| formula | system | functional | remark | result |
|---|---|---|---|---|
| low-density non-crystalline InGaZnO₄ (mass density 5.53 g/cm³) | In atom (bonded to 4 O; to 5 O without the defect; 2.30 Å from the defect) at an O vacancy holding one H (charge +1; as H on metal; the missing O was bonded to 1 In, 1 Ga and 1 Zn; nearest metals Ga at 1.7 Å, Zn at 2.0 Å, In at 2.3 Å, Ga at 2.8 Å and Ga at 3.3 Å) | LAK on r²SCAN geometries | such values missed their lab check, which had only other elements; a learned potential made the glass; includes a lasting rearrangement of the glass | ¹¹⁵In nuclear quadrupole coupling constant (C_Q) 291 MHz |
| amorphous In-Ga mixed oxide with a molar In-to-Ga ratio of 3:1 | In atom (bonded to 5 O; 3.83 Å from the defect) at an O vacancy holding two H (charge 0; as two H on metals; the missing O was bonded to 1 In and 2 Ga; nearest metals Ga at 1.9 Å, Ga at 2.0 Å, In at 2.3 Å, In at 3.2 Å and Ga at 3.2 Å) | HSE06 on r²SCAN geometries | such values missed their lab check, which had only other elements; a learned potential made the glass | ¹¹⁵In nuclear quadrupole coupling constant (C_Q) 261 MHz |
| In-Ga-Zn oxide (amorphous, 1:2:1 metal atomic ratio) | In atom (bonded to 5 O at 2.08 to 2.18 Å), defect-free, quenched sample 3 | r²SCAN with semicore states | such values missed their lab check, which had only other elements; a learned potential made the glass | ¹¹⁵In nuclear quadrupole coupling constant (C_Q) 320 MHz |
| amorphous In-Ga-Zn oxide (In:Ga:Zn = 10:1:1) | In atom (bonded to 6 O; 3.23 Å from the defect) at an O vacancy holding one H (charge -1; as H on metal; the missing O was bonded to 3 In and 1 Zn; nearest metals In at 1.7 Å, In at 2.0 Å, In at 2.3 Å, In at 3.5 Å and In at 3.9 Å) | LAK on r²SCAN geometries | such values missed their lab check, which had only other elements; a learned potential made the glass; it may ionize in a larger cell; metals trap two of the electrons, and in HSE06 such forms are almost never as stable as charge +1 | ¹¹⁵In nuclear quadrupole coupling constant (C_Q) -179 MHz |
| In₂O₃ in the amorphous phase | In atom (bonded to 5 O and 1 H; to 6 O without the defect; 2.00 Å from the defect) at an O vacancy holding two H (charge +2; as one H on metal and a hydroxyl; the missing O was bonded to 4 In; nearest metals In at 1.9 Å, In at 2.2 Å, In at 2.3 Å, In at 2.5 Å and In at 3.7 Å) | DFT (r2SCAN) | such values missed their lab check, which had only other elements; a learned potential made the glass | ¹¹⁵In nuclear quadrupole coupling constant (C_Q) 216 MHz; electric field gradient asymmetry parameter 0.48 |
| amorphous In-Zn oxide (In:Zn = 2:1) | In atom (bonded to 5 O; 3.44 Å from the defect) at interstitial H (charge -1; as H on metal; nearest metals In at 1.8 Å, In at 2.1 Å, In at 2.7 Å, Zn at 3.1 Å and Zn at 3.4 Å) | HSE06 on r²SCAN geometries | such values missed their lab check, which had only other elements; a learned potential made the glass; usually not the lowest form at this charge | ¹¹⁵In nuclear quadrupole coupling constant (C_Q) 168 MHz |
| In-Ga-Zn oxide (amorphous, 1:1:2 metal atomic ratio) | In atom (bonded to 4 O; 3.81 Å from the defect) at an O vacancy (charge 0; the missing O was bonded to 2 Ga and 1 Zn; nearest metals Ga at 1.6 Å, Ga at 1.6 Å, Zn at 2.4 Å, Zn at 3.2 Å and Zn at 3.6 Å) | DFT (r2SCAN) | such values missed their lab check, which had only other elements; a learned potential made the glass | ¹¹⁵In nuclear quadrupole coupling constant (C_Q) -181 MHz; electric field gradient asymmetry parameter 0.47 |
| In-Ga-Zn oxide (amorphous, 2:2:1 metal atomic ratio) | In atom (neighbours O at 2.12, 2.16, 2.21, 2.41, 2.50 and 2.55 Å; H at 1.92 Å; nearest metal Ga at 2.97 Å; 1.92 Å from the defect) at interstitial H (charge -1; as H on metal; nearest metals In at 1.9 Å, In at 2.0 Å, Ga at 2.8 Å, Ga at 3.0 Å and In at 3.3 Å) | HSE06 on r²SCAN geometries | such values missed their lab check, which had only other elements; a learned potential made the glass; usually not the lowest form at this charge | ¹¹⁵In nuclear quadrupole coupling constant (C_Q) 321 MHz; electric field gradient asymmetry parameter 0.11 |
| In-Ga-Zn oxide (amorphous, 3:1:1 metal atomic ratio) | In atom (bonded to 5 O at 2.06 to 2.18 Å), defect-free, quenched sample 3 | r²SCAN with semicore states | such values missed their lab check, which had only other elements; a learned potential made the glass | ¹¹⁵In nuclear quadrupole coupling constant (C_Q) 288 MHz |
| amorphous In-Ga-Zn oxide (In:Ga:Zn = 5:1:3) | In atom (bonded to 5 O; 2.82 Å from the defect) at an O vacancy holding two H (charge +2; as one H on metal and a hydroxyl; the missing O was bonded to 3 In and 1 Ga; nearest metals Ga at 1.8 Å, In at 2.3 Å, In at 2.3 Å, In at 2.3 Å and In at 3.5 Å) | LAK on r²SCAN geometries | such values missed their lab check, which had only other elements; a learned potential made the glass | ¹¹⁵In nuclear quadrupole coupling constant (C_Q) -255 MHz |
| amorphous In-Zn mixed oxide with a molar In-to-Zn ratio of 1:1 | In atom (bonded to 6 O at 2.11 to 2.36 Å), defect-free, quenched sample 3 | DFT (r2SCAN) | such values missed their lab check, which had only other elements; a learned potential made the glass | ¹¹⁵In nuclear quadrupole coupling constant (C_Q) 204 MHz; electric field gradient asymmetry parameter 0.32 |
| In-Ga-Zn oxide (amorphous, 2:1:2 metal atomic ratio) | In atom (bonded to 5 O at 2.08 to 2.20 Å), defect-free, quenched sample 3 | LAK on r²SCAN geometries | such values missed their lab check, which had only other elements; a learned potential made the glass | ¹¹⁵In nuclear quadrupole coupling constant (C_Q) -166 MHz |